First-principles data

Formula  Space group  System  Theory  Theoretical lowest direct band-gap energy E$_{dir}$ [eV]
(110)-oriented monoclinic Pb$_5$STe$_4$ surface  C2/m  t$_{film}$ = 8.5 Å  GGA-PBEsol  0.860
monoclinic barium palladium oxide (BaPdO$_3$)  C2/m  (100) facet, t$_{film}$ = 19.5 Å  HSE  3.418